According to PBE0-D3(BJ)//ωB97X-D3(BJ), the reactant complex of the gas-phase protolysis Ru(acac)2(CO)2 + H2O2 → Ru(acac)(OOH)(CO)2 + Hacac (singlet; Hacac: acetylacetone (enol), acac: acetylacetonate) (remark: not checked against measurements) has a ΔH_298 with respect to the isolated reactants of -40.9 kJ/mol.